First-principles data

compound; system; method; remark; result
amorphous InGaZnO4 of low density (5.53 g/cm³); "Ga atom (bonded to 4 O; 3.54 Å from the defect) at an O vacancy holding one H (charge -1; as H on metal; the missing O was bonded to 1 In, 1 Ga and 2 Zn; nearest metals Zn at 1.9 Å, Ga at 1.9 Å, In at 2.3 Å, Zn at 2.4 Å and Ga at 3.5 Å)"; r2SCAN meta-GGA; "not checked against measurements; a learned potential made the glass; it may ionize in a larger cell; metals trap two of the electrons, and in HSE06 such forms are almost never as stable as charge +1; without the cell's charged background, about 0.2 eV higher per unit of positive charge; with the core hole its sign may differ"; "initial-state ΔBE(Ga 1s) vs. the Ga mean in the defect-free film -0.14 eV; ΔEB(Ga 1s, initial state) with respect to the same site in the defect-free cell 0.08 eV"
the gas-phase reaction InH3 + H2S → InH2(SH) + H2; -; ωB97M-V//PBE0-D3(BJ) in PySCF; not checked against measurements; 298 K reaction enthalpy -79.2 kJ mol⁻¹
a free-standing (101) film of 6 cation layers cut from polar orthorhombic (Pca21) ZrO2; polar axis c, bare; r2SCAN+rVV10; "not checked against measurements; it may have no barrier to the lower form; only metastable"; ΔE_vac (P+ surface minus P− surface) -1.48 eV
germanium (100) surface in the 2×1 reconstruction with one hydrogen atom at each end of every dimer; etch step (*Ge)2(*GeH)GeH + HF(g) + HF(g) → (*Ge)2(*GeH)GeF + HF(g) + H2(g) (HF replacing H, with a second HF as the proton's relay), 1.28 nm² surface cell; r2SCAN+rVV10; not checked against measurements; "pre-reaction coadsorption energy of the two molecules (negative values indicate binding) -0.62 eV; overall reaction energy (isolated reactants to isolated products) -0.37 eV; reaction energy before product desorption (relative to isolated reactants) -0.99 eV; desorption energy E_des of both gas-phase products 0.61 eV"
H_Al defect in the topmost plane of the Al-terminated (110) surface of Al3Ta; H sits at the side of the vacancy, whose formation is included; r2SCAN+rVV10 on rescaled rev-vdW-DF2 geometries; the same calculation in rev-vdW-DF2 missed its lab check on pure metals; "substitution energy (H taken from gaseous ½ H2, Al returned to solid Al) 1.07 eV; segregation energy relative to the equivalent site 5.3 Å below the surface (negative if this site is favored) -1.50 eV"
gas-phase dissociation BMe(OH) → B(OH) + CH3; -; B2GP-PLYP-D3(BJ)//ωB97X-D3(BJ); not checked against measurements; bond dissociation energy D_0 2.40 eV
gas-phase reaction Al(CH3)3 → Al(CH2)(CH3) + CH4; -; r2SCAN+rVV10//PBE0-D3(BJ); not checked against measurements; ΔHr(T = 298 K) 260.8 kJ mol⁻¹
reaction Al(EtCp)(CH3)* → Al(CH3)* + (EtCp)* on Al/Co-terminated CoAl(110); -; RPBE//rev-vdW-DF2; -; activation barrier relative to the adsorbed reactant 0.37 eV